Simulation summary

## purple plague (AuAl2) (space group Fm-3m)
TASK results
remark: not checked against measurements
Sharvin conductance per unit area through the (001) plane: 0.718 ×10¹⁵ S/m²
Sharvin conductance per unit area through the (110) plane: 0.710 ×10¹⁵ S/m²
Sharvin conductance per unit area through the (111) plane: 0.748 ×10¹⁵ S/m²
direction-averaged specific Sharvin conductance: 0.727 ×10¹⁵ S/m²

## [Zn(H₃SiO₄)(OH)(H₂O)₄](aq), octahedral, singlet, ligand bound by 1 O, protonated at O ×3; ligand, in any protonation state: silicate
ωB97M-V/SMD//B3LYP-D4 with no outer waters results
partial charge on Zn from IAO population analysis: 1.55 e
intrinsic atomic orbital (IAO) charge of the H₃SiO₄ ligand: -0.98 e
average IAO charge per water ligand: 0.04 e
IAO charge on the hydroxide ligand: -0.73 e
q_IAO(most positive H): 0.427 e

## methylated amorphous SiO2 (a model of SiOCH), with 2.8 Si-CH3 and 1.4 OH per nm², carrying the product of C-H* + RuO4 → C-(RuO4·H)*, reaction RuO2(OH)(μ-O)* + H2 → (RuO2(OH)(μ-O)·H2)* (with its H-H bond parted), 1.45 nm² cell, gas at 10 Pa
transition-state theory on optB88-vdW//r²SCAN+rVV10 results
remark: not checked against measurements; a higher saddle may lie on the way; a spin crossing wasn't calculated; one patch of a glass that a learned potential made; the path was followed in a higher electronic state; the slab may have a lower form; with estimated vibrations
common logarithm of the forward reaction rate coefficient (per second, from the adsorbed state) at 250 °C: -2.7

## Ru-Ti compound RuTi (space group Pm3̄m, No. 221), Al diffusing by the vacancy mechanism, on Ti's site, paired with a vacancy of Ti
r²SCAN results
remark: not checked against measurements
solute–vacancy binding energy (positive = attractive): -0.15 eV

## vacant O site in amorphous In–Ga–Zn oxide (In:Ga:Zn = 5:1:3), 168-atom sample no. 4
HSE06 (relaxed in HSE06) results
remark: a learned potential made the glass; not checked against measurements; corrected for the glass's own relaxation
long-range migration barrier from the lowest-energy site, charge state +2: 1.71 eV

## zinc-blende Ge₀.₅Si₀.₅, Ge-site Sc (Sc(Ge)), with the pure elements as reservoirs
rev-vdW-DF2 with HSE06 band edges results
remark: not checked against measurements
formation energy with the Fermi level at midgap: 1.70 eV
ground-state defect charge for EF − EV = Eg/2: -1 e

## GaAs (F-43m) with Sn replacing 3.12% of the Ga atoms (6.9×10²⁰ cm⁻³), periodic array of neutral dopants, at the undoped r2SCAN lattice, no spin-orbit coupling
LAK on r²SCAN geometries results
remark: the same calculation in HSE06 missed its lab check
theoretical dopant-induced band-gap change ΔEg between host-derived band edges: -0.053 eV

## amorphous InGaZnO₄ with an areal OH density of 6.9 groups/nm², reaction O-H* + O-SiH2(NHtBu)* → (O)2SiH2* + tBuNH2 (later ligand exchange; following O-H* + SiH2(NHtBu)2 → O-SiH2(NHtBu)* + tBuNH2; the grafted Si is bonded to one O of the surface), 1.16 nm² cell
rev-vdW-DF2//r²SCAN+rVV10 results
remark: r2SCAN+rVV10 missed its lab check on barriers; may be largely strain; one patch of a glass that a learned potential made; the saddle covers only part of the step
forward activation energy: 0.52 eV
reverse barrier from the adsorbed products: -0.05 eV

## gaseous In(vinyl)3, name: trivinylindium
B2GP-PLYP-D3(BJ)//ωB97X-D3(BJ) results
remark: not checked against measurements
vertical ionization potential: 9.17 eV
adiabatic IP: 8.21 eV
EA_vert: 0.05 eV
adiabatic electron affinity: 0.49 eV
E(neutral) − E(anion) at the anion's equilibrium geometry: 1.21 eV

## amorphous In-Ga-Zn oxide (In:Ga:Zn = 3:1:2), In atom (bonded to 6 O; 2.61 Å from the defect) at an O vacancy holding two H (charge +2; as one H on metal and a hydroxyl; the missing O was bonded to 1 In, 1 Ga and 2 Zn; nearest metals Zn at 1.7 Å, Ga at 2.0 Å, Zn at 2.1 Å, In at 3.0 Å and Ga at 3.4 Å)
LAK on r²SCAN geometries results
remark: such values missed their lab check, which had only other elements; a learned potential made the glass; includes a lasting rearrangement of the glass
¹¹⁵In nuclear quadrupole coupling constant (C_Q): 289 MHz

## a-InZnO (In:Zn = 1:3), In atom (bonded to 5 O at 2.08 to 2.19 Å), defect-free, quenched sample 1
r²SCAN results
remark: such values missed their lab check, which had only other elements; a learned potential made the glass
¹¹⁵In nuclear quadrupole coupling constant (C_Q): 228 MHz
EFG asymmetry parameter η: 0.43

## free pair of neutral silicon and cadmium atoms, lowest electronic state found, head-on collision, by centre-of-mass energy
scalar-relativistic MP2 results
remark: not checked against measurements
r_min at 1000 eV: 0.539 Å
r_min at 3000 eV: 0.3667 Å

## bare W(110), reaction MoF6 → MoF5* + F* at a full inhibitor layer of pyridine (bound by pyridine → C5H4N* + ½ H2; 4.7 per nm²), 1.48 nm² cell, gas at 10 Pa
transition-state theory on optB88-vdW//r²SCAN+rVV10 results
remark: not checked against measurements; each molecule is taken to wait as the bound ion; from a constrained structure, not a true saddle; other bonds change too; the inhibitors move aside, over an unknown barrier; the top may be a constrained point on the way into the layer; with estimated vibrations
log kb (base 10, backward reaction, s⁻¹) at 400 °C: 10.3

## the reaction CH3CCHC(CH2)O* + O* → CH2CCHC(CH2)O* + OH* on Mo(110)
r²SCAN+rVV10//rev-vdW-DF2 results
remark: not checked against measurements
ΔE_rxn (species adsorbed separately): 0.96 eV

## transfer of C₆H₆ from adsorbed Ru(C₆H₆) to the Ru(101̄5) surface, leaving a Ru adatom
rev-vdW-DF2 results
remark: this method missed its lab check
activation barrier relative to the adsorbed reactant: 0.81 eV

## NiAl (nickel monoaluminide) (space group Pm3̄m, No. 221), Ag diffusing by the vacancy mechanism, on Ni's site, paired with a vacancy of Ni
PBEsol on r²SCAN geometries results
remark: not checked against measurements
solute–vacancy binding energy (positive = attractive): 0.07 eV

## the gas-phase dissociation WO2(OH)2 → WO2(OH) + OH
PBE0-D3(BJ)//ωB97X-D3(BJ) results
remark: not checked against measurements
dissociation energy at 0 K: 5.05 eV

## CH3C(CH2)(CH3)N adsorbed on Si-terminated tetragonal MoSi2(112) precovered with 16.9 Si per nm², 1.24 nm² cell
RPBE//rev-vdW-DF2 results
remark: the same calculation in rev-vdW-DF2 missed its lab check on clean surfaces; the surface itself rearranges; the layer rearranges into a lower form than its reference
E_form (ref. CH₄(g), NH₃(g), H₂(g)): 3.35 eV
change in adsorbate binding energy from the clean surface (positive = weakened, negative = strengthened): -0.33 eV

## hydrogenated amorphous silicon nitride (SiN:H) with 20% H (modelled as Si44N62H26), one N2 molecule, at one cell's bottleneck, in a ring of 8 Si and 8 N atoms, centred 1.37 Å from the nearest atom of the undisturbed glass, closest contact N to H 2.02 Å, at the transition state
r²SCAN+rVV10 results
remark: the glass is a bond-switching model; for the intact gas, which may also react with the glass
Bader charge q_mol of the molecule: -0.14 e
molecular bond length d: 1.120 Å
maximum host-atom displacement: 0.86 Å
E_strain (glass): 0.63 eV

## free pair of neutral calcium and manganese atoms, lowest electronic state found, spin-unrestricted
scalar-relativistic r²SCAN results
N↑ − N↓ at 0.5 Å separation: 1
N↑ − N↓ at 0.6 Å separation: 1
N↑ − N↓ at 0.7 Å separation: 1
N↑ − N↓ at 0.8 Å separation: 1
N↑ − N↓ at 0.9 Å separation: 1
N↑ − N↓ at 1 Å separation: 1

## substrate-free 1L 2H-MoS₂ with one P adatom
r²SCAN+rVV10 + SOC results
remark: the same atoms are lower as another defect; such values missed their lab check
(+/0) CTL above the VBM: 0.29 eV
(+/0) CTL below the CBM: 1.44 eV
ε(+1/0) vs. vacuum: -5.83 eV
(0/-) CTL above the VBM: 1.62 eV
(0/-) CTL below the CBM: 0.11 eV
ε(0/-1) vs. vacuum: -4.51 eV

## an isolated pair of neutral Be and Ar atoms, lowest electronic state found, spin-unrestricted
scalar-relativistic r²SCAN results
N↑ − N↓ at 0.3 Å separation: 2
N↑ − N↓ at 0.35 Å separation: 2
N↑ − N↓ at 0.4 Å separation: 2
N↑ − N↓ at 0.45 Å separation: 2
N↑ − N↓ at 0.5 Å separation: 2
N↑ − N↓ at 0.6 Å separation: 2

## m-zirconium dioxide, O-site Se (Se(O)), on the 4e site with 3 Zr + 1 O neighbours at a mean 2.21 Å, with the pure elements as reservoirs
HSE06 results
remark: an unsure finite-size correction; not checked against measurements
energy of formation for net charge +6 with the electron chemical potential at the VBM: -4.25 eV

## zinc blende AlN co-doped with 16.7% B and 16.7% Y on the cation sites, stress-free, one quasi-random Al32B8Y8N48 cell
r²SCAN results
remark: not checked against measurements
relative energy with respect to the wurtzite phase: 65.1 meV per formula unit

## hydroxylated monoclinic HfO2(-111), with 2.3 terminal OH and 2.3 bridging OH per nm², C atom (in C8H20HfN2; bonded to 3 H and C; one of 4 alike) of the adsorbed product of the step O-H* + O-Hf(NEt2)3* → (O)2Hf(NEt2)2* + HNEt2 (earlier: Hf(NEt2)4 binds at O-H and loses NEt2 as HNEt2), coverage 0.76 per nm²
PBEsol ΔSCF on r²SCAN+rVV10 geometries results
remark: not checked against measurements; the product may have lower forms
core-level C 1s binding-energy shift (relative to C bonded to 3 H and C in gaseous Hf(NEt2)4): -0.16 eV

## a-InZnO (In:Zn = 2:1), In atom (bonded to 5 O; 3.12 Å from the defect) at interstitial H (charge -1; as a hydroxyl; nearest metals Zn at 2.6 Å, In at 2.7 Å, In at 2.8 Å, Zn at 2.9 Å and In at 3.1 Å)
r²SCAN results
remark: such values missed their lab check, which had only other elements; a learned potential made the glass; it may ionize in a larger cell; metals trap two of the electrons, and in HSE06 such forms are almost never as stable as charge +1
¹¹⁵In nuclear quadrupole coupling constant (C_Q): 205 MHz
EFG asymmetry parameter η: 0.68

## BuPO3H2 adsorbed on bare β-Mo2N(001), coverage 0.69 per nm², reacted: split into C4H10PO2 (on Mo) and OH (on Mo), 1 P-O bond opened
vdW-DF2 results
remark: the same calculation in r2SCAN+rVV10 missed its lab check; the surface is metastable, as it has a lower form; other products may be lower
energy of reactive adsorption from the gas phase, negative for exothermic adsorption: -2.59 eV

## the gas-phase reaction Al(acac)Cl2 → AlCl2 + acac, acac: acetylacetonate
PBE0-D3(BJ) results
remark: not checked against measurements
ΔH_rxn at 298 K: 569.3 kJ mol⁻¹
reaction entropy change, ΔSr, at 298 K and 1 bar: 216 J/(mol K)

## a free-standing (11-20) film of 7 cation layers cut from α (corundum, R-3c) Ga2O3, indexed on a 5.0 × 5.0 × 13.4 Å cell, bare
r²SCAN+rVV10 results
remark: not checked against measurements
γ_surf (mean of both faces): 1.91 J m-2
energy relative to the bulk β (C2/m) phase: 328.0 meV per cation
energy of the crystal that it was cut from relative to the bulk β (C2/m) phase: -1.3 meV per cation
size of the vacuum-level shift from one face to the other: 0.00 eV

## zinc blende AlN co-doped with 16.7% Zn and 16.7% Ti on the cation sites, stress-free, one quasi-random Al32Zn8Ti8N48 cell
r²SCAN+rVV10 results
Al effective coordination number: 4.0
average bond length of Al: 1.891 Å
Ti effective coordination number: 4.0
average bond length of Ti: 1.919 Å
Zn effective coordination number: 3.9
average bond length of Zn: 2.023 Å

## gaseous Ru(CO)4(PMe3), name: tetracarbonyl(trimethylphosphine)ruthenium
ωB97M-V//ωB97X-D3(BJ) results
remark: the ion is at best metastable
C 2p AO contribution to the excess-electron MO (optimized anion): 47 %
O 2p AO contribution to the excess-electron MO (optimized anion): 23 %
Ru 4d AO contribution to the excess-electron MO (optimized anion): 14 %
C 2s AO contribution to the excess-electron MO (optimized anion): 10 %
portion of the geometry-optimised anion's extra-electron orbital falling outside the shells occupied in the free atoms: 6 %
root-mean-square (RMS) radius of the orbital occupied by the extra electron in the geometry-optimized anion: 1.9 Å

## wurtzite-type GaN with gadolinium substituted on 8.33% of the cation sites, (0001) film at -2% biaxial strain, one quasi-random Ga44Gd4N48 cell, lowest unconstrained path found for polarization reversal in 48 formula units
r²SCAN+rVV10 results
remark: not checked against measurements
energy barrier for polarization reversal: 106.3 meV per formula unit